Simulation summary

r²SCAN gives the Mg-Zn-Sc compound Mg$_{11}$ZnSc in C2/m a mean density of states in a window of roughly ±0.4 eV centred on E$_F$ of 0.402 states/eV per atom. HISS gives CsCl-type RhIn in Pm$\bar{3}$m a mean density of states in a window of roughly ±0.4 eV centred on E$_F$ of 0.366 states/eV per atom. GAM gives Pt3Al4 in C2/m a mean density of states in a window of roughly ±0.4 eV centred on E$_F$ of 0.323 states/eV per atom. PBEsol gives a neutral missing silver atom (site 5 of 6) in gamma-brass Ag$_9$In$_4$ (52-atom cell) a mean density of states in a window of roughly ±0.4 eV centred on E$_F$ of 0.226 states/eV per atom. HSE06 gives silver replacing zirconium in zirconium telluride (ZrTe) in P$\bar{6}$m2 (1 in 18) a mean density of states in a window of roughly ±0.4 eV centred on E$_F$ of 0.268 states/eV per atom. r2SCAN+SOC gives a neutral missing hafnium atom in hafnium tungsten silicide (HfWSi) in Pnma (24-atom cell) a mean density of states in a window of roughly ±0.4 eV centred on E$_F$ of 0.298 states/eV per atom. rVV10 predicts that Li substituting for Pt (next to 3 Pt and 3 Te) in Pt2Te3 in C2/m (1 in 12) has a mean density of states in a window of roughly ±0.4 eV centred on E$_F$ of 0.411 states/eV per atom. WC predicts that the La-Ru-Ir compound La$_2$RuIr$_3$ in P6$_3$/mmc has a mean density of states in a window of roughly ±0.4 eV centred on E$_F$ of 0.820 states/eV per atom.